Simulation summary

At the PET-OMat-S (machine-learned potential) level, a Hg2Cd3S4Te(100) slab in Imm2, No. 44 (8.5 Å thick) shows a surface energy γ of 0.22 J m-2.
At the SevenNet-0 (machine-learned potential) level, an orthorhombic ruthenium diboride(110) slab (7.3 Å thick) shows a surface energy γ of 1.59 J m-2.
At the r2SCAN level, an Ag2ZrHf(110) slab in P4mm, No. 99 (12.1 Å thick) shows a surface energy γ of 1.68 J m-2.
At the HSE06 level, a Zr3N2(010) slab in Immm, No. 71 (9.0 Å thick) (remark: doubtful: it includes the strain energy of another functional's geometry) shows a surface energy γ of 1.64 J m-2.